First-principles data

Sn$_2$Ba$_6$NF in #225 was studied in r²SCAN+rVV10, where its per-atom electron population of the occupied N(2p) states equals 4.8, its occupied N 2p band center relative to the Fermi level equals -2.25 eV, its per-atom electron population of the occupied F(2p) states equals 5.7 and its occupied F 2p band center relative to the Fermi level equals -7.48 eV. Sr$_5$Sb$_3$Br in #193 was studied in r²SCAN+rVV10, where its minimum strontium–bromine bond distance d$_{min}$ equals 3.14 angstrom and its minimum strontium–antimony bond distance d$_{min}$ equals 3.32 angstrom. Within r²SCAN+U+rVV10, C$_2$H$_{10}$Cr$_2$N$_2$O$_7$ in #15 is found to have a ΔH$_f$ of -0.9 eV/atom. Within r2SCAN meta-GGA, intermetallic Hf$_2$Ir in #140 is found to have a per-atom electron population of the occupied Hf(5d) states of 3.0, an occupied Hf 5d band center relative to the Fermi level of -2.31 eV, a per-atom electron population of the occupied Ir(5d) states of 7.9 and an occupied Ir 5d band center relative to the Fermi level of -3.65 eV.